DFT results

Formula, Space group, Case, Theory, Work function [eV]
Y2Cu2Se, R-3m, (01-18) surface, r2SCAN+D4, 3.6
ScGe2, "Cmcm, no. 63", (061) slab, LDA, 4.2
MnP-type PdSi, Pnma, (012) surface, r²SCAN, 4.6
Ta2ReB2, P4/mbm, (301) surface, r²SCAN, 4.4